First-principles data

When As substituting for O in bixbyite In₂O₃ (net spin 0 μB at charge +3 and 1 μB at charge +2, in a metastable form at charge +3) is calculated with r²SCAN (remark: it has rearranged away from the named sites; a lower electronic state was found; one charge is never the lowest (negative U); one vibration describes it poorly; the host also self-traps holes; from an extrapolated curve; such barriers missed their lab check, and real ones can be far lower), the non-radiative hole-capture barrier by Marcus theory, starting from charge state +2 is 0.03 eV.